Crystal  Symmetry  Case  Theory  Remark  Result
HfN  Fm-3m  free-standing 0.62 nm diameter [100] nanowire, 12 atoms per repeat, as Hf6N6  r2SCAN  -  Fermi-level DOS per atom 0.433 states/(eV atom)
proton dissociation step [Ni(C2H3N3)2(H2O)4]^2+ <=> [Ni(C2H2N3)(C2H3N3)(H2O)4]^+ + H^+ in water  -  ligand, in any protonation state: 1,2,4-triazole  r2SCAN-D4/SMD//B3LYP-D4 with 12 explicit outer waters  the same calculation in ωB97M-V/SMD missed its lab check; the method's mean absolute error on like measurements is 2.6 log units  acid ionization constant (pK_a) at 25 °C 6.2
α-cristobalite SiO2(101) with 4.9 single silanols per nm²  -  F atom (in a molecule with no bond to the surface; bonded to I; F-I 1.89 Å; one of 4 alike) of intact adsorbed IF5, coverage 0.61 per nm²  r2SCAN ΔSCF on r2SCAN+rVV10 geometries  not checked against measurements  F 1s CLS relative to the F atom bonded to I in gas-phase IF5, d(F–I) 1.89 Å -1.20 eV; initial-state part of the F 1s shift (relative to F bonded to I in gaseous IF5, F-I 1.89 Å) -0.35 eV; final-state (screening) part of the F 1s shift (relative to F bonded to I in gaseous IF5, F-I 1.89 Å) -0.85 eV
w-AlN  -  aluminum-site nickel, charge -1, spin 1, about Cs symmetry, nucleus: N with 3 Al at 1.85 Å and 1 Ni at 2.03 Å, 2.03 Å from the atom with the most spin  DD-PBE0 on HSE06 geometries  -  isotropic ¹⁴N hfcc 7.36 MHz; ¹⁴N anisotropic hyperfine constant b (A∥ = a + 2b) 1.88 MHz; ¹⁴N quadrupole coupling constant e²qQ/h 0.63 MHz; local spin population from Voronoi analysis 0.064 electrons
F out-diffusion at the Ni-terminated (100) face of δ-Ni2Si  -  axes b < a < c, the most weakly bound atom of an adsorbed layer of 9.6 F atoms/nm² (5 per cell), with the others left on the surface, from its most stable site up to 2.15 Å deep to that on the surface  RPBE + harmonic transition-state theory on rescaled rev-vdW-DF2 geometries and vibrations  not checked against measurements; the layer reconstructs the surface, and other reconstructions may be lower; a whole plane shifted sideways, so it may depend on the slab's size; the saddle leads to a state with another adatom moved  log₁₀[k(200 °C)/s⁻¹] 10.5; log₁₀[k(300 °C)/s⁻¹] 10.9; log₁₀[k(400 °C)/s⁻¹] 11.2
C  Fd-3m, #227  substitutional silicon paired with substitutional magnesium, charge +1, spin 1/2, about Cs symmetry, nucleus: Si with 3 C at 1.82 Å and 1 Mg at 2.23 Å, part of the defect, 2.38 Å from the atom with the most spin  PBEsol on HSE06 geometries  probably depends on the cell's size; the isotropic part lacks core polarization  ²⁹Si Fermi contact term 16.6 MHz; ²⁹Si dipolar hyperfine coupling T (A∥ = a_iso + 2T) 0.74 MHz
the reactant complex of the gas-phase protolysis AlCl3 + PH3 → Al(PH2)Cl2 + HCl  -  singlet  ωB97X-D3(BJ)  -  separation of the hydrogen and chlorine atoms between which the reaction forms a bond 3.89 angstrom; H-Cl Mayer bond order (bond formed by the reaction) 0.00
activated complex in the gas-phase protolytic reaction between RhClF5 and HCl that yields RhCl2F4 and HF  -  quartet path  ωB97X-D3(BJ)  -  forming H–F bond length 0.94 angstrom; H–F Mayer bond order (forming bond) 0.93
CH2CHNCH2 adsorbed on Al-terminated Ni2Al3(10-11)  -  -  r2SCAN+rVV10//rev-vdW-DF2  the same calculation in rev-vdW-DF2 missed its lab check on binding energies  adsorption Gibbs free energy ΔG_ads(T, p) at T = 200 °C and p = 10 Pa, harmonic approximation -2.02 eV; adsorption Gibbs free energy ΔG_ads(T, p) at T = 300 °C and p = 10 Pa, harmonic approximation -1.72 eV; adsorption Gibbs free energy ΔG_ads(T, p) at T = 400 °C and p = 10 Pa, harmonic approximation -1.43 eV
vitreous Y2O3  -  one N2 molecule  r2SCAN on r2SCAN+rVV10 geometries  not checked against measurements; a learned potential made the glass; in some cells counted from a lower form of the glass  incorporation energy at the lowest-energy site (relative to the isolated gas species, negative if bound, median of 5 supercells) 0.64 eV
aqueous conversion of [Mo(C2O4)(OH)2(H2O)2] (distorted octahedral, triplet, ligand bound by 2 carboxyl O) to [MoO(C2O4)(H2O)2] (square pyramidal, singlet, ligand bound by 2 carboxyl O)  -  balanced by liquid water; ligand, in any protonation state: oxalate  ωB97M-V/SMD//B3LYP-D4 with no outer waters  not checked against measurements  standard Gibbs energy change (ΔG°, 25 °C) -0.9 kJ mol⁻¹
CH3C(CH)(CH3)NH2* → CH3C(C)(CH3)NH2* + H* on W(110)  -  -  r2SCAN+rVV10//rev-vdW-DF2  not checked against measurements  reaction energy at infinite separation of the adsorbed species -0.89 eV
vacant Al site near the interface of Si3N4 on both polar faces of Al0.25Ga0.75N  -  3.9 Å into the Al0.25Ga0.75N from interface 2, the N face, (000-1), of Al0.25Ga0.75N against Si3N4, at a site bonded to 4 N  TASK  one site in one model; the same calculation in HSE06 missed its lab check  effective correlation energy U_eff at charge state 0 0.49 eV
second TS for breaking the Si-Si bond of SiH(SiH3)2-SiH3 (model cluster for silicon) by OH⁻ in water  -  3 further explicit waters, etchant at 1 mol/L, associative path; at this point: Si-Si breaks  ωB97M-V/SMD//B3LYP-D4  -  intrinsic atomic orbital (IAO) charge on the Si center 0.49 e; net atomic charge of the leaving Si from IAO population analysis -0.02 e
reaction Ru(EtCp)(dmpd)(g) + 10 O3(g) → Ru(s) + 14 CO2(g) + 8 H2(g) + 2 H2O(g)  -  dmpd: 2,4-dimethylpentadienyl  ωB97M(2) with measured sublimation enthalpies  the same calculation in ωB97M-V missed its lab check  enthalpy change of the reaction at 298 K -80.40 eV
Pt  Fm-3m, #225  P_i migration  r2SCAN  not checked against measurements; run without spin, though r2SCAN would give the crystal moments; the small cell strains the saddle, raising its energy  classical energy barrier to three-dimensional migration (no ZPE) 1.12 eV; migration energy for three-dimensional diffusion including zero-point energy 1.11 eV